ordered Mg0.75Zn0.25S in P4/mmm, at 6 GPa; PET-OMat-S (machine-learned potential); ΔH relative to R-3m: -2.88 meV atom⁻¹
β-Sb2Te3, at 2 GPa; PET-OMat-S (machine-learned potential) (remark: doubtful: it includes the strain energy of another functional's geometry); ΔH relative to R-3m: 57.11 meV atom⁻¹
TaCo3 in P63/mmc, at 5 GPa; MACE-MPA-0 (machine-learned potential); ΔH relative to R-3m: 7.25 meV atom⁻¹